bare p(2×2)-reconstructed Si₀.₅Ge₀.₅(100) with buckled dimers, etch step (*Ge)(*Si)(*SiI)GeI → (*Ge)(*Si)GeI2 + *Si (I moving from its neighbour; once the site has reacted with 1 I2), 1.22 nm² supercell
functional: r²SCAN+rVV10
remark: one random arrangement of the alloy; other bonds change too; the saddle covers only a later part of the step
dipole change Δμ per cell along the outward surface normal (TS minus starting surface): 0.02 e Å
TS Hirshfeld charge (reacting Ge atom): 0.05 e
TS Hirshfeld charge (reacting Si atom): 0.08 e
TS Hirshfeld charge (reacting I atom): -0.02 e

H/Ge(110) at a coverage of one H on every top-layer Ge atom, etch step (*Ge)(*GeH)2GeH + HF(g) + H2O(g) → (*GeH)2GeHF + *GeH + H2O(g) (HF breaking the Ge-Ge back bond, with H2O as the proton's relay), 1.36 nm² supercell
functional: r²SCAN+rVV10
Δμ_⊥ per cell (outward positive, post-step minus pre-step surface, any gas product gone): -0.10 e Å

unpassivated Cu₂O(111) surface, etch step F2(g) → F (on 1 Cu) + F (on 3 Cu), with the surface's Cu-Cu and Cu-Cu formed, and Cu-Cu and Cu-Cu parted (F2 breaking its F-F bond), 1.24 nm² supercell
functional: r²SCAN+rVV10
remark: a state is metallic, and so sensitive to the k-mesh; the surface is metastable, as it has a lower form
Δμ_⊥ per cell (initial surface → adsorbed products, outward positive): -0.42 e Å

m-ZrO₂(1̄11) surface, adsorbate-free, reaction Zr(NMe2)4 → Zr(NMe2)3* + NMe2* (dissociative adsorption), 1.33 nm² surface cell
functional: r²SCAN+rVV10
remark: other bonds change too
change in the supercell dipole normal to the surface (positive outward), products adsorbed vs. before the step: 0.39 e Å